Calculated properties

Q: What does r²SCAN+rVV10 give for Hf2CuSi4(061) (space group Cmcm)?
A: The E_vac − EF is 4.67 eV.

Task: estimate the r²SCAN+rVV10 result for La4Sb3S (space group P2/c).
Answer: bulk modulus B 62 GPa

Q: What does r²SCAN+U give for Li4Fe(As3O9)2·4H2O (space group P-1) (remark: the magnetic order is undecided)?
A: The largest atomic magnetic moment is 3.47 μB, the μ_0M_s is 0.10 T and the energy by which FM order is favored over the best competing order is 0.0 meV per magnetic atom.

Q: What does DFT-PBEsol give for HgPd2Te3(0001) (space group P-3m1)?
A: The surface energy σ is 0.30 J/m2.

Task: estimate the DFT-r2SCAN result for the (100) surface of elpasolite-type K2NaGaF6 (space group Fm-3m).
Answer: surface energy σ 0.55 J/m2

Task: estimate the DFT-r2SCAN result for Sr2Pt4In3 (space group Cmce).
Answer: net spin moment 0.00 μB/atom

Q: What does G0W0 from r²SCAN give for Pb2BiTe2Se2 (space group C2/m)?
A: The G0W0 quasiparticle lifetime of electrons 2 eV above the Fermi level is 12.0 fs, the G₀W₀ IMFP for 2 eV electrons is 6.2 nm, the G₀W₀ IMFP for 5 eV electrons is 1.09 nm, the hot-hole lifetime at 2 eV (G0W0) is 4.4 fs and the hot-hole inelastic mean free path λh at 2 eV from one-shot GW is 2.0 nm.

Task: estimate the r²SCANh result for Ta2O5 (space group C2) (remark: without LO-TO splitting).
Answer: highest-frequency Γ mode without LO–TO splitting 792 cm-1